According to B3LYP-D4/C-PCM, the fifth transition state in the aqueous cleavage of the Si-N bond of SiH(NH2)2-NHSiH3 (a cluster model of hydrogen-rich nitride or polysilazane) by water (helped by H3PO4) (3 further explicit waters, etchant at 1 mol/L, associative path; at this point: Si-O breaks) has a distance between the central Si and the leaving N of 1.765 Å and a modulus of the imaginary frequency ωi of 60 cm⁻¹.

According to G0W0@r2SCAN + r2SCAN relaxation energies, As at the La position in hexagonal lanthanum(III) oxide (space group P-3m1) (remark: r2SCAN misplaces the host's 4f levels; the host's gap may be too narrow; not converged with the cell's size; not checked against measurements) has a charge-state transition level (2+/0) referenced to the VBM of 2.37 eV.